Computed values

Task: estimate the r2SCAN meta-GGA result for Pd$_{2}$LaSrAs$_{2}$ (P$\bar{3}$m1).
Answer: average volume per atom 23.1 Å^3/atom

Task: estimate the r2SCAN meta-GGA result for Ga$_{2}$ZnGeN$_{4}$ (I$\bar{4}$2m).
Answer: first-neighbor distance r(Ge–N) 1.86 angstrom, first-neighbor distance r(Ga–N) 1.95 angstrom and first-neighbor distance r(Zn–N) 2.03 angstrom

Q: What does r2SCAN meta-GGA give for Cs(HF)(H2PO4) (Pbca)?
A: The Bader partial charge averaged over Cs sites is 0.93 e, the Bader partial charge averaged over H sites is 0.69 e, the Bader partial charge averaged over P sites is 3.88 e, the Bader partial charge averaged over O sites is -1.51 e and the Bader partial charge averaged over F sites is -0.81 e.

Q: What does r2SCAN meta-GGA give for Mg$_{3}$SrSi$_{3}$ (Cmcm)?
A: The principal EFG component V$_{zz}$ at the Sr site is -1.43 ×10²¹ V/m², the electric field gradient asymmetry η at the strontium nucleus is 0.59, the modulus of the strontium nuclear quadrupole coupling e²Qq/h is 10.5 MHz and the highest pure quadrupole resonance frequency of strontium is 1.71 MHz.

Task: estimate the r2SCAN+rVV10 result for VK$_{2}$Te$_{3}$ (P$\bar{1}$).
Answer: heat of formation -0.85 eV atom⁻¹

Task: estimate the r2SCAN+U result for PuTlCsCl$_{6}$ (Cc).
Answer: n(Pu 5f) per atom summed over filled states 4.8, centre of gravity of the occupied Pu 5f states with respect to the top of the valence band -1.49 eV, n(Cl 3p) per atom summed over filled states 5.4 and centre of gravity of the occupied Cl 3p states with respect to the top of the valence band -1.42 eV

Q: What does r2SCAN meta-GGA give for YO (Fddd)?
A: The average Bader volume of Y is 24.6 Å³ and the average Bader volume of O is 15.9 Å³.

Task: estimate the HSE06 hybrid DFT result for GaIrRuZr (F$\bar{4}$3m).
Answer: theoretical smallest direct band-gap energy E$_{g}$,dir 0.33 eV, theoretical band gap including spin-orbit coupling 0.22 eV and theoretical E$_{g}$^dir (with SOC) 0.28 eV

Task: estimate the r2SCAN+rVV10 shifted to the HSE06 gap result for BiZnBa$_{2}$As (P2$_{1}$/m).
Answer: refractive index n (λ → ∞) 3.29, ion-clamped dielectric constant 10.8, index of refraction at 589 nm 3.51, Δn(λ → ∞) 0.817, birefringence Δn at 589 nm 0.368 and energy at which direct absorption first reaches 1 per micrometre 1.02 eV

Q: What does r2SCAN meta-GGA give for Al$_{8}$HfSc$_{3}$ (R3m)?
A: The principal EFG component V$_{zz}$ at the Hf site is 0.04 ×10²¹ V/m², the electric field gradient asymmetry η at the hafnium nucleus is 0.00, the modulus of the hafnium nuclear quadrupole coupling e²Qq/h is 3.49 MHz and the highest pure quadrupole resonance frequency of hafnium is 0.747 MHz.

Q: What does r2SCAN meta-GGA give for In$_{10}$CuAgS$_{16}$ (P$\bar{4}$m2)?
A: The single-crystal elastic constant C11 is 118 GPa, the single-crystal elastic constant C12 is 39.5 GPa, the single-crystal elastic constant C13 is 65.3 GPa, the single-crystal elastic constant C33 is 92.1 GPa, the single-crystal elastic constant C44 is 38.6 GPa and the single-crystal elastic constant C66 is 13.6 GPa.

Task: estimate the r2SCAN meta-GGA result for Cu2ScGaO4 (P-3m1).
Answer: shear modulus 53.9 GPa, Young's modulus E 145 GPa, Poisson's ratio 0.35, density 5.37 g/cm³, bulk modulus B 150 GPa and universal elastic anisotropy index 2.6

Task: estimate the r2SCAN meta-GGA result for Y2ScCBi (P4/mmm).
Answer: principal EFG component V$_{zz}$ at the Y site -23.3 ×10²¹ V/m², electric field gradient asymmetry η at the yttrium nucleus 0.02, principal EFG component V$_{zz}$ at the Sc site -13.3 ×10²¹ V/m², electric field gradient asymmetry η at the scandium nucleus 0.00, modulus of the scandium nuclear quadrupole coupling e²Qq/h 70.9 MHz and highest pure quadrupole resonance frequency of scandium 15.2 MHz

Task: estimate the r2SCAN meta-GGA result for InYLa$_{2}$ (I4/mmm).
Answer: hyperbolic spectral bandwidth Δ(ħω) 0.00 eV and interband ε$_{2}$ averaged over 800–2500 nm 38

Task: estimate the r2SCAN+rVV10 result for Rb2Ga2Sb2Se (C2/m).
Answer: n(Rb 4p) per atom summed over filled states 6.0, centre of gravity of the occupied Rb 4p states with respect to the top of the valence band -11.65 eV, n(Ga 4s) per atom summed over filled states 1.1, centre of gravity of the occupied Ga 4s states with respect to the top of the valence band -6.56 eV, n(Ga 4p) per atom summed over filled states 1.9 and n(Sb 5s) per atom summed over filled states 1.6

Task: estimate the r2SCAN meta-GGA result for Ag$_{5}$Sb (P$\bar{6}$2m).
Answer: interband ε$_{2}$ averaged over 800–2500 nm 24

Q: What does r2SCAN meta-GGA give for CuPd$_{2}$Zr$_{2}$ (P4/mbm)?
A: The modulus of the palladium nuclear quadrupole coupling e²Qq/h is 174 MHz, the highest pure quadrupole resonance frequency of palladium is 49.6 MHz, the principal EFG component V$_{zz}$ at the Cu site is 2.85 ×10²¹ V/m², the electric field gradient asymmetry η at the copper nucleus is 0.00, the modulus of the copper nuclear quadrupole coupling e²Qq/h is 15.2 MHz and the highest pure quadrupole resonance frequency of copper is 7.59 MHz.

Q: What does r2SCAN+U give for LuMnO$_{3}$ (lutetium manganite) (P6$_{3}$cm)?
A: The principal EFG component V$_{zz}$ at the Mn site is 1.84 ×10²¹ V/m², the electric field gradient asymmetry η at the manganese nucleus is 0.09, the modulus of the manganese nuclear quadrupole coupling e²Qq/h is 14.7 MHz and the highest pure quadrupole resonance frequency of manganese is 4.39 MHz.

Task: estimate the r2SCAN meta-GGA result for PaPu6O12 (R-3).
Answer: saturation magnetic polarisation J$_{s}$ 1.16 T and spin polarization at E$_{F}$ 100 %

Q: What does r2SCAN+U give for Ni2GaO2(BO3) (Pbam)?
A: The conduction-band effective mass along c is 2.1 m_e, the effective electron mass in the b direction is 21 m_e and the electron effective mass along the a axis is 38 m_e.

Task: estimate the r2SCAN+rVV10 result for ReTl$_{2}$OCl$_{5}$ (I4mm).
Answer: formation energy relative to the convex hull 68 meV/atom, E$_{coh}$ 3.64 eV atom⁻¹, density 5.91 g/cm³ and formation energy E$_{f}$ calculated with spin–orbit coupling (SOC) -1.136 eV atom⁻¹

Q: What does r2SCAN+rVV10 give for C12H20Cl8N2Ni3O2 (P-1)?
A: The electron effective mass along [1$\bar{1}$0] is 11 m_e.

Q: What does r2SCAN+rVV10 give for Ba2SeF2 (I4/mmm)?
A: The CBM effective mass is 0.92 m_e.

Q: What does r2SCAN shifted to the HSE06 gap give for Sn$_{3}$Zn$_{2}$O$_{8}$ (P6$_{3}$mc)?
A: The energy at which direct absorption first reaches 1 per micrometre is 3.58 eV, the theoretical offset of the absorption onset above the band gap is 0.34 eV, the energy at which direct absorption first reaches 10 per micrometre is 4.68 eV, the α at 589 nm (direct transitions only) is 0.00 per μm and the photovoltaic efficiency limit of a 0.5 μm film from direct optical transitions is 1.0 %.

Task: estimate the r2SCAN meta-GGA result for AlPt$_{3}$B (R$\bar{3}$c).
Answer: incompressibility 224 GPa

Q: What does r2SCAN meta-GGA give for PbPdCa (P$\bar{6}$2m)?
A: The Ca 3d projected DOS at the Fermi level (states/eV per Ca atom) is 0.36, the Pd 4d projected DOS at the Fermi level (states/eV per Pd atom) is 0.16, the Pb 6s projected DOS at the Fermi level (states/eV per Pb atom) is 0.025 and the Pb 6p projected DOS at the Fermi level (states/eV per Pb atom) is 0.78.

Q: What does r2SCAN meta-GGA give for Al$_{9}$Mg$_{2}$Sr (R$\bar{3}$m)?
A: The average Bader volume of Sr is 18.6 Å³, the average Bader volume of Mg is 7.6 Å³ and the average Bader volume of Al is 22.2 Å³.

Q: What does r2SCAN+rVV10 give for HgRb$_{2}$Br (Cmcm)?
A: The density of electronic states at ε$_{F}$ is 0.42 per eV per atom.

Task: estimate the HSE06 hybrid DFT result for C$_{8}$H$_{10}$CdK$_{2}$N$_{2}$ (C2/c).
Answer: theoretical bandgap energy 6.16 eV

Task: estimate the r2SCAN meta-GGA result for Ga$_{5}$ScCa$_{4}$ (P4/mmm).
Answer: average Bader volume of Ca 14.7 Å³, average Bader volume of Sc 12.7 Å³ and average Bader volume of Ga 31.7 Å³

Task: estimate the r2SCAN+U result for AuMnAg$_{2}$Cl$_{8}$ (P$\bar{1}$).
Answer: n(Cl 3p) per atom summed over filled states 5.5 and centre of gravity of the occupied Cl 3p states with respect to the top of the valence band -2.66 eV

Q: What does r2SCAN meta-GGA give for Ba2Ag3P4 (Ibam)?
A: The principal EFG component V$_{zz}$ at the Ba site is -2.47 ×10²¹ V/m², the electric field gradient asymmetry η at the barium nucleus is 0.77, the modulus of the barium nuclear quadrupole coupling e²Qq/h is 14.1 MHz and the highest pure quadrupole resonance frequency of barium is 7.70 MHz.